DFT-r2SCAN run on Ti at a Σ = 13 (431)[1̄11] symmetric tilt GB in face-centred cubic Cu, one solute atom per 0.98 nm² (remark: this method missed its lab check) finished: E_seg at the most favorable segregation site, relative to a substitutional site in bulk Cu (negative if bound) = -0.64 eV